Computed values

monoclinic hafnium(IV) oxide (P21/c, No. 14), Mg_Hf-C_O pair, charge +1, spin 1/2, on the O site with 3 Hf at a mean 2.08 Å, about C1 symmetry, nucleus: Hf with 7 O at 2.01 to 2.27 Å and 1 C at 2.66 Å, 2.66 Å from the atom with the most spin
functional: PBEsol on HSE06 geometries
remark: the isotropic part lacks core polarization
isotropic ¹⁷⁷Hf hyperfine coupling a: 25.7 MHz
axial ¹⁷⁷Hf hyperfine coupling b (A∥ = a + 2b): 1.42 MHz